Computed values

1. PdPtZn3Sn2 (P63/mmc): r²SCAN volume-normalised absorption cross-section of a small spherical particle in water over 400–700 nm 17 μm²/μm³, volume-normalised absorption cross-section of a small spherical particle in water over 700–1350 nm 4.9 μm²/μm³
2. Sr2Y2Sn2S (I4/mmm, no. 139): r²SCAN CIELAB lightness L* 70, color coordinate a* 2, CIE 1976 b* coordinate -3, CIELAB chroma C* 3